Calculated properties

[PBEsol] In5Ga3P8 in C2: formation enthalpy = -0.1 eV per atom
[PET-OMat-S (machine-learned potential)] potassium iodoplatinate in Fm-3m: formation enthalpy = -0.9 eV per atom